First-principles data

Q: What does r2SCAN meta-GGA give for Si on Ga's site next to a vacancy of Ga in β-Ga2O3 (C2/m) (charge -2, on the Ga site with 4 O at 1.84 to 1.87 Å, atom: Si with 6 O at 1.75 to 1.85 Å, part of the defect)?
A: The ground-state q_Bader(Si) is 3.23 e.

Q: What does a collision-limit estimate on r2SCAN-D4//PBE0-D3(BJ) with Lindemann falloff give for the gas-phase reaction Al(CH2CHCH2)(CH3)2 → Al(CH2CHCH2)(CH3) + CH3 (remark: not checked against measurements)?
A: The log₁₀ kub (s⁻¹), upper bound at T = 300 °C and p(N2) = 100 Pa is -9.5.

Task: estimate the r2SCAN meta-GGA result for ZrO2:(Lu,Ta) in the polar Pca2₁ phase, on 12.5% and 12.5% of cation sites respectively (σ = 0, Zr24Lu4Ta4O64 SQS (one configuration), lowest path found for P reversal of 32 f.u., no constraint on the path) (remark: not checked against measurements).
Answer: transition-state energy for polarization switching, relative to the initial polar state 26.1 meV per formula unit

Task: estimate the r2SCAN+rVV10 result for the reaction C2H5S* → C2H5* + S* at a full inhibitor layer of ethanethiol (bound by EtSH → C2H5S* + ½ H2; 6.1 per nm²) on bare W(110) slab (simulation cell cross-section 1.48 nm²) (remark: this method missed its lab check on layers' densities and losses; other bonds change too; the products may lie far above their lowest places).
Answer: reaction energy excluding product desorption -0.42 eV

Task: estimate the r2SCAN+rVV10 result for the reaction Si-CH3 + NH3 → Si-NH2 + CH4 of one molecule with one Si-CH3 bond in Si30C10O55H30 model of organosilicate glass (SiCOH) with a methyl-to-silicon ratio of 1:3 (single site chosen for a low-energy transition state: bond length 1.84 Å, Si under attack with 3 O and 1 C neighbors, departing C with 3 H and 1 Si neighbors and angles to the bond of 107°, 113° and 114°) (remark: the glass is a bond-switching model).
Answer: ZPVE contribution to the reactant-complex energy (w.r.t. the infinitely separated molecule and glass) 0.08 eV, zero-point correction to ETS, with the free gas and the empty glass as reference -0.04 eV and zero-point contribution to the reaction energy (referenced to the isolated molecule and the empty glass, by-product in the gas phase) -0.01 eV

Task: estimate the r2SCAN+rVV10 result for a coherently strained Ag film on bare cubic TaN(100) (2 atomic layers thick) (remark: a soft, vacancy-free slab, unlike the real crystal; the slab's layers can slide, which moves energies by 0.2 eV).
Answer: work function (WF) 4.12 eV, shortest distance between the first layer and substrate N atoms 2.36 Å, q_Bader per atom (first layer) 0.02 e, abs(ms) per atom in the topmost layer, Hirshfeld partitioning 0.00 μ_B and top-layer d-band centroid relative to the Fermi energy -4.22 eV

Task: estimate the r2SCAN+rVV10//rev-vdW-DF2 result for the reaction AlHBr* → AlH* + Br* on Mo(110) (remark: this method puts whole depositions too far uphill; a bond is so stretched that an adsorbate may be little more than its pieces).
Answer: reaction energy for separately adsorbed reactants and products -0.40 eV

Task: estimate the PBEsol at r2SCAN's lattice result for Hf substituting for Si neighboring a Si antisite on the N site in beta-Si3N4 (Cs-symmetric defect, net charge +4) (remark: further local modes may be missing).
Answer: length of the shortest Si–N bond at the defect center 1.669 Å